| Crystal | Space group | System | Functional | Computed bandgap energy [eV] |
|---|---|---|---|---|
| TlK2PO4 | Imm2, no. 44 | biaxially strained by -1.5% in the (001) plane | DFT-HSE06 | 5.0 |
| Cs3Ag2I | P4/mmm | -3% uniaxial strain along [100] | r2SCAN+rVV10 | 0.5 |
| Al4CuIr3 | P4/mmm, no. 123 | - | HSEsol | 0.0 |
| hexachlorobenzene (C6Cl6) | - | - | TPSSh | 4.2 |
| Pb2LaNbO6 | C2/m | - | M06-SX | 3.2 |
| ordered Sn2HgS1.5Te1.5 | Pm, no. 6 | under an applied pressure of 2 GPa | HSEsol | 0.7 |
| CsZn4N2As | P4/mmm | - | SCAN | 0.0 |
| Ga4Al2PSb5 | R3 | -4.5% biaxial strain in the (10-10) plane | mTASK | 0.4 |